Computed values

| formula | space group | system | functional | remark | result |
|---|---|---|---|---|---|
| hexagonal V2GaC | P63/mmc | - | WC | - | DOS near E_F (about ±0.2 eV) 0.570 states/eV per atom |
| tetragonal Ca6SnSiO2 | P4/mmm | -2.4% biaxial strain in the (110) plane | SevenNet-l3i5 (machine-learned potential) | - | volume 21.3 Å³/atom |
| triclinic C6H4ClN3 | P-1 | at 1.5 GPa | PBEsol+D3(BJ) | doubtful | hole effective mass m_h* harmonically averaged over directions 3.810 mₑ |
| Ba5Mg | Cmmm | - | HISS | without LO-TO splitting | highest phonon wavenumber at q = 0 (without LO–TO splitting) 122 cm^-1 |
| orthorhombic BaAg2SiS3Se | Cmm2 | - | MACE-MPA-0 (machine-learned potential) | - | heat of formation -0.86 eV/atom |
| cubic TiCo4Pt | F-43m | - | PBEsol+SOC | - | magnetization M 0.91 Bohr magnetons per atom |
| monoclinic RbK2Ag3C6 | C2/m | - | evGW@r²SCAN | - | computed smallest valence-to-conduction band gap at the same k-point 5.022 eV |
| tetragonal MnAu5Al | P4/mmm | - | AM05 | - | magnetization M 0.00 Bohr magnetons per atom |
| CdZnGeO4 | P2/m | - | LDA | - | computed E_g 0.89 eV |
| C13H11Br2N2Sb | Cm | - | GW (G0W0 from r²SCAN) | - | computed E_g 4.22 eV |
| CeScNi2Bi2 | P-4m2 | - | r²SCAN | - | DOS near E_F (about ±0.2 eV) 0.360 states/eV per atom; spin polarisation in the vicinity of the Fermi level 69.50 %; largest local spin magnetic moment μ_spin 0.873 μ_B |
| tetragonal V3NbMn2 | P4/mmm | - | LDA | - | volume 12.4 Å³/atom |
| hexagonal Zr2SiC | P63/mmc | - | r²SCAN | - | heat of formation -0.87 eV/atom |
| Au4Ga3Pb3 | P3m1 | - | GGA-PBEsol | - | DOS near E_F (about ±0.2 eV) 0.333 states/eV per atom |
| orthorhombic SbNS2Cl6 | Immm | at 8 GPa | HSE06+D3 | - | maximum distance from Sb to its first-shell neighbors 2.351 angstrom; change in cell volume -26.32 % |
| rhombohedral In2Al5As4Sb3 | R3m | - | r²SCAN | - | unit-cell parameter a 4.246 angstrom; cell length c 73.05 angstrom; density 4.498 g/cc; mean nearest-neighbour (NN) spacing 2.541 angstrom |